Computed values

Formula, Method, Remark, Single-path hopping rate in the most favorable direction at 25 °C [s⁻¹], Single-path hopping rate in the most favorable direction at 100 °C [s⁻¹], Single-path hopping rate in the most favorable direction at 250 °C [s⁻¹], Single-path hopping rate in the most favorable direction at 400 °C [s⁻¹]
isolated Mo adatom on Cu(111) with 25% Pb in the top layer, transition-state theory on r²SCAN+rVV10, "not checked against measurements; the adatom is metastable, as it's lower once it enters or rearranges the surface; functionals disagree on its spin; the added element's arrangement is assumed", 9300, 440000, 3.6e+07, 4.1e+08